Calculated properties

[PBEsol] InGa6P5As2 (R3m), -1.5% uniaxial strain along [11-20] (remark: without LO-TO splitting): highest zone-center phonon frequency = 376 cm-1